r2SCAN+rVV10 gives MnTi3S8 (R-3m) a magnetization M of 0.00 μ_B/atom.

the study of doping limits (r2SCAN, against HSE06's band edges) gives orthorhombic Ag3PSe4 (Pmn21) an n-type Fermi-level pinning position below the conduction band edge of 0.72 eV and a lowest Fermi level attainable by p-type doping, referenced to the VBM of -0.05 eV.

r2SCAN+rVV10 gives orthorhombic OsCd23Hg8Te32 (P222) a ΔEf of -0.36 eV/atom.

r2SCAN+rVV10 gives O3-type CrNaS2 (remark: the magnetic order is undecided) a magnetization M of 0.75 μ_B/atom.